Task: estimate the revPBE result for the (100) surface of InSn (space group C2/m) (10.8 Å film).
Answer: work function 3.78 eV